Ge2ScGaTe5 in P3m1 by rVV10 => volume per atom 29.6 Å3/atom
Pd7Ni6Hg6Al7 in R-3 by DFT (PBE) => volume per atom 15.4 Å3/atom
Cu5Cl4Br in I4/mmm by GFN1-xTB (tight binding) => volume per atom 17.4 Å3/atom
RbLiH₂ in P4/mmm, tetragonal by PET-OMAD-S (machine-learned potential) => volume per atom 18.9 Å3/atom
TaWN₂ in P6̄m2, hexagonal by rev-vdW-DF2 => volume per atom 10.4 Å3/atom
InAl₂NP₂ in I4̄m2, tetragonal by PET-OMat-S (machine-learned potential) => volume per atom 18.2 Å3/atom
TaW3O8 in Pmmm, -2.25% biaxial strain in the (100) plane by DFT (PBEsol) => volume per atom 10.9 Å3/atom
MgZnO₂ in P3m1, trigonal, +3.6% strain applied along the [0001] axis by DFT-LDA => volume per atom 11.5 Å3/atom
GaB₅N₅P in P3m1, trigonal by r2SCAN+D3(BJ) => volume per atom 10.1 Å3/atom
Al₃B₅As₈ in Pm, monoclinic, 2 GPa by rev-vdW-DF2 => volume per atom 16.5 Å3/atom
Li₂In₃Sn₂Pb in Pmmm, orthorhombic by PW91 => volume per atom 25.6 Å3/atom
NbP in I41md by MACE-MPA-0 (machine-learned potential) => volume per atom 15.5 Å3/atom